TDMAH adsorbed on clean Ir(111), coverage 0.98 × 10¹⁴ cm⁻², molecular state; rev-vdW-DF2 (remark: the same calculation in r2SCAN+rVV10 missed its lab check); adsorption energy E_ads (negative = exothermic) -3.41 eV
EtNH2 adsorbed on fluorinated α-Al2O3(0001), with 15.3 bridging F per nm², coverage 0.73 × 10¹⁴ cm⁻², molecular state; r²SCAN+rVV10 (remark: not checked against measurements); adsorption energy E_ads (negative = exothermic) -0.32 eV
OH adsorbed on W(110), with half a layer of O in threefold hollows (2×1), coverage 0.88 per nm², intact; RPBE (remark: not checked against measurements); adsorption energy E_ads (negative = exothermic) -3.58 eV
GaEt3 adsorbed on bare InP(110), coverage 0.68 × 10¹⁴ cm⁻², molecular state; HSE06-D3//r²SCAN+rVV10 (remark: the same calculation in r2SCAN+rVV10 missed its lab check); adsorption energy E_ads (negative = exothermic) -1.71 eV
Pt(MeCp)Me3 adsorbed on hydroxylated monoclinic HfO2(-111), with 2.3 terminal OH, 2.3 bridging OH and 2.3 H2O per nm², coverage 0.76 × 10¹⁴ cm⁻², molecular state; r²SCAN+rVV10 (remark: not checked against measurements); adsorption energy E_ads (negative = exothermic) -0.83 eV
SiHCl3/RuSi(110) (CsCl-type, Ru/Si-terminated); optB88-vdW//rev-vdW-DF2 (remark: the same calculation in rev-vdW-DF2 missed its lab check; some starts fell apart, so it may be short-lived); E_ads (negative if bound) -0.43 eV; E_form (ref. HCl(g), SiH4(g), H2(g)) -2.92 eV
MoO2Cl2-adsorbed hydroxylated anatase TiO2 (001) surface, 4.7 terminal OH groups/nm², coverage 0.78 × 10¹⁴ cm⁻², molecular state; RPA@PBEsol//r²SCAN+rVV10 (remark: not checked against measurements; distant slab atoms move, so it may depend on the cell's size; the real surface's reconstruction is left out); adsorption energy E_ads (negative = exothermic) -1.11 eV
CH3 adsorbed on bare Cu(111), coverage 1.14 per nm², intact; vdW-DF2 (remark: the same calculation in r2SCAN+rVV10 missed its lab check); adsorption energy E_ads (negative = exothermic) -1.13 eV
EtOH adsorbed on Si0.5Ge0.5(100)-(2×1), with one Cl on each dimer atom, coverage 0.82 × 10¹⁴ cm⁻², molecular state; rev-vdW-DF2//r²SCAN+rVV10 (remark: not checked against measurements; one random arrangement of the alloy); adsorption energy E_ads (negative = exothermic) -0.32 eV
SiCl4 adsorbed on bare diamond(100), with symmetric dimers (2×1), coverage 0.99 per nm², intact; HSE06-D3//r²SCAN+rVV10 (remark: the same calculation in r2SCAN+rVV10 missed its lab check; at best metastable, as a reacted form is lower in r2SCAN+rVV10); adsorption energy E_ads (negative = exothermic) -0.46 eV
SiCl3CH2CHCH2 on the Co/Si-terminated (100) surface of CoSi; RPBE//rev-vdW-DF2 (remark: the same calculation in rev-vdW-DF2 missed its lab check; an adsorbed state has a lower form, perhaps behind a barrier); E_ads (negative if bound) -0.11 eV; formation energy relative to CH4(g), SiH4(g), HCl(g) and H2(g) 1.02 eV
WCl5/CoSi2(111) adsorption system, bare substrate with Si-Co-Si trilayer termination, coverage 0.91 × 10¹⁴ cm⁻², molecular state; vdW-DF2 (remark: not checked against measurements; at best metastable, as a reacted form is lower in r2SCAN+rVV10); adsorption energy E_ads (negative = exothermic) -1.02 eV
Si(nPr)(OMe)3 adsorbed on amorphous SiO2 with 2.1 OSiMe3 and 2.1 OH per nm², coverage 0.69 per nm², intact; RPBE-D3//r²SCAN+rVV10 (remark: not checked against measurements; one small patch, and a learned potential made the glass; the surface is metastable, as it has a lower form); adsorption energy E_ads (negative = exothermic) -0.72 eV
SiMe3Cl adsorbed on fluorinated bixbyite In2O3(111), with 3.4 bridging F per nm², coverage 0.56 × 10¹⁴ cm⁻², molecular state; ωB97M-V//r²SCAN+rVV10 (remark: not checked against measurements; at best metastable, as a reacted form is lower in r2SCAN+rVV10); adsorption energy E_ads (negative = exothermic) -0.95 eV
RuCp2 adsorbed on bare Cu2O(111), coverage 0.81 × 10¹⁴ cm⁻², molecular state; RPBE-D3//r²SCAN+rVV10 (remark: not checked against measurements); adsorption energy E_ads (negative = exothermic) -1.17 eV
SiMe3(NHSiMe3) adsorbed on bare RuO2(110), coverage 0.85 × 10¹⁴ cm⁻², molecular state; rev-vdW-DF2 (remark: the same calculation in r2SCAN+rVV10 missed its lab check); adsorption energy E_ads (negative = exothermic) -2.11 eV
EtOH adsorbed on Si(100)-(2×1), with one Cl on each dimer atom, coverage 0.85 × 10¹⁴ cm⁻², molecular state; RPA@PBEsol//r²SCAN+rVV10 (remark: not checked against measurements); adsorption energy E_ads (negative = exothermic) -0.17 eV
BH3(ads) on Cl-precovered Rh(111) with an Cl areal density of 7.0 × 10^14 cm⁻², surface cell area 1.01 nm²; RPBE//rev-vdW-DF2 (remark: the same calculation in rev-vdW-DF2 missed its lab check on clean surfaces); E_ads (negative if bound) -0.71 eV; ΔΔE_ads vs. clean surface (positive = weaker binding) 1.33 eV
Zr(NEtMe)4 adsorbed on TiN(111), with a full layer of O in the places of the next N, coverage 0.68 × 10¹⁴ cm⁻², molecular state; rev-vdW-DF2 (remark: not checked against measurements; an idealized termination; a bond of the surface opens); adsorption energy E_ads (negative = exothermic) -1.91 eV
aniline adsorbed on 4H-SiC(0001), with one OH on each top Si atom, coverage 1.02 × 10¹⁴ cm⁻², molecular state; RPBE-D3//r²SCAN+rVV10 (remark: not checked against measurements; an idealized termination); adsorption energy E_ads (negative = exothermic) -0.54 eV
C6H6 adsorbed on CN-precovered Mo(110) with 4.5 CN per nm², surface cell area 1.12 nm²; rev-vdW-DF2 (remark: this method missed its lab check on clean surfaces; the layer rearranges into a higher form than its reference, and a lower one may exist); E_ads (negative if bound) -1.82 eV; ΔΔE_ads vs. clean surface (positive = weaker binding) 0.70 eV
Ru(CH2CHCHCH2)(CO)3 adsorbate on Ru(0001); r²SCAN+rVV10//rev-vdW-DF2 (remark: the same calculation in rev-vdW-DF2 missed its lab check); E_ads (negative if bound) -4.88 eV; E_f (vs. Ru(s), CH4(g), H2O(g), H2(g)) 6.65 eV
AlCl3 adsorbed on fluorinated β-Ga2O3(010) with 2.9 terminal and 8.7 bridging F per nm², coverage 0.73 × 10¹⁴ cm⁻², molecular state; r²SCAN+rVV10 (remark: not checked against measurements; counts from the monomer, though the vapour can be largely dimers; the surface is metastable, as it has a lower form); adsorption energy E_ads (negative = exothermic) -2.55 eV
CH3NCH2 adsorbate on PtSi(011) with Si termination, indexed with axes b < a < c; r²SCAN+rVV10//rev-vdW-DF2 (remark: the same calculation in rev-vdW-DF2 missed its lab check); E_ads (negative if bound) -2.29 eV; E_form (ref. CH4(g), NH3(g), H2(g)) 1.20 eV
dicobalt hexacarbonyl tert-butylacetylene adsorbed on a free monolayer of h-BN, coverage 0.74 per nm², intact; r²SCAN+rVV10 (remark: not checked against measurements); adsorption energy E_ads (negative = exothermic) -0.72 eV
SiCl4 on the Si/Ti-terminated (0001) surface of Ti5Si3; optB88-vdW//rev-vdW-DF2 (remark: the same calculation in rev-vdW-DF2 missed its lab check; the program warned about an electronic state; some starts fell apart, so it may be short-lived); E_ads (negative if bound) -2.35 eV; E_form (ref. HCl(g), SiH4(g), H2(g)) -5.60 eV
TaF5 adsorbed on the nitrogen-terminated (10-11) face of epsilon-phase TaN; RPBE//rev-vdW-DF2 (remark: the same calculation in rev-vdW-DF2 missed its lab check; some starts fell apart, so it may be short-lived); E_ads (negative if bound) -2.04 eV; formation energy E_f with respect to solid tantalum and gaseous HF and H2 -7.30 eV
AlF on the Al/Rh-terminated (110) surface of RhAl; RPBE//rev-vdW-DF2 (remark: the same calculation in rev-vdW-DF2 missed its lab check); E_ads (negative if bound) -2.60 eV; formation energy E_f with respect to solid aluminum and gaseous HF and H2 -2.54 eV
Al(iPr-amd)(CH3)2 adsorbed on Al-terminated θ-CuAl2(001), iPr-amd: N,N'-diisopropylacetamidinate; RPBE//rev-vdW-DF2 (remark: the same calculation in rev-vdW-DF2 missed its lab check); E_ads (negative if bound) 1.30 eV; E_f (vs. Al(s), CH4(g), NH3(g), H2(g)) 9.90 eV
MeSO3H adsorbed on β-Si3N4(0001) with 6.0 NH2 and 6.0 NH per nm², coverage 0.67 × 10¹⁴ cm⁻², molecular state; ωB97M-V//r²SCAN+rVV10 (remark: not checked against measurements; at best metastable, as a reacted form is lower in r2SCAN+rVV10); adsorption energy E_ads (negative = exothermic) -0.55 eV
SiH4 adsorbed on hydroxylated wurtzite ZnO(10-10), with 3.0 terminal OH, 3.0 bridging OH and 3.0 H2O per nm², coverage 0.75 per nm², intact; ωB97M-V//r²SCAN+rVV10 (remark: not checked against measurements); adsorption energy E_ads (negative = exothermic) -0.32 eV
CH3Br adsorbed on Si-terminated C49-TiSi2(021) (axes a < c < b); optB88-vdW//rev-vdW-DF2 (remark: the same calculation in rev-vdW-DF2 missed its lab check); E_ads (negative if bound) -0.41 eV; E_form (ref. CH4(g), HBr(g), H2(g)) 0.32 eV